Computed values

1. gas-phase reaction Ru(allyl)2(CO)2 + H2 → Ru(allyl)H(CO)2 + propene: PBE0-D3(BJ) (remark: not checked against measurements; oxidative addition wasn't searched) single-step enthalpy barrier at 298 K from separated reactants 105.6 kJ mol⁻¹, ΔS‡ (298 K, 1 bar), one step, relative to separated reactants -102 J/(mol K)
2. the gas-phase oxidative addition Ru(C2H5)Cp(CO) + NH3 → RuH(C2H5)(NH2)Cp(CO): ωB97M-V//ωB97X-D3(BJ) (remark: this method missed its lab check on activation energies) ΔH‡ (298 K, singlet path, vs. separated reactants) 103.0 kJ mol⁻¹
3. gas-phase reaction SbEt3 + H2O → SbEt2(OH) + C2H6: ωB97M-V//PBE0-D3(BJ) (remark: not checked against measurements; the barrier from the reactants' complex may be much higher) single-step enthalpy barrier at 298 K from separated reactants 184.2 kJ mol⁻¹, Gibbs free energy of activation at 298 K and 1 bar (one step, relative to separated reactants) 227 kJ mol⁻¹, Gibbs free energy of activation at 500 K and 1 bar (one step, relative to separated reactants) 257 kJ mol⁻¹, Gibbs free energy of activation at 700 K and 1 bar (one step, relative to separated reactants) 286 kJ mol⁻¹
4. gas-phase reaction Ti(CH3CH(CH3)O)4 → Ti(CH3CH(CH3)O)3(CH3) + CH3CHO: r²SCAN+rVV10//PBE0-D3(BJ) (remark: the same calculation in ωB97M-V missed its lab check on main-group barriers) enthalpy of activation at 298 K for a single step 216.2 kJ mol⁻¹
5. gas-phase abstraction Rh(Me-amd)(CO)2 + H → Rh(CH3NC(CH3)NCH2)(CO)2 + H2, Me-amd: N,N'-dimethylacetamidinate: ωB97M-V//ωB97X-D3(BJ) (remark: this method missed its lab check on activation energies) activation enthalpy at 298 K relative to the separated reactants on the doublet surface 12.0 kJ mol⁻¹
6. gas-phase reaction SiHMe(OEt)2 → Si(OEt)2 + CH4: PBE0-D3(BJ) (remark: the same calculation in ωB97M-V missed its lab check) ΔH‡ (298 K), one step 343.1 kJ mol⁻¹, one-step entropy change on activation at 298 K and 1 bar 1 J/(mol K)
7. the gas-phase reaction ZrEt4 → ZrHEt3 + C2H4: r²SCAN-D4//ωB97M-V (remark: not checked against measurements; the saddle lies below the separated products) ΔH‡ (298 K), one step 92.8 kJ mol⁻¹
8. the gas-phase reaction Ba(NEt2)2 → BaH(NEt2) + EtN=CHMe: r²SCAN-D4//PBE0-D3(BJ) (remark: not checked against measurements; the saddle lies below the separated products) ΔH‡ (298 K), one step 88.5 kJ mol⁻¹